Formula  System  Functional  Remark  Energy change from the stoichiometric interface (relative to N2 at 0 K, uncorrected) [eV per N removed]
short-circuited metal-insulator-metal stack (metal: Mo(110), insulator: wurtzite Al0.67Sc0.33N(0001))  8 cation planes thick, ordered alloy with zigzag chains of the rarer cation, bcc Mo strained to fit the film, abrupt single-domain model, with 1/3 N removed for each outermost cation at its top interface, polarized toward the top interface  RPBE on r2SCAN+rVV10 geometries  not checked against measurements; includes any change in the interface's reconstruction  2.22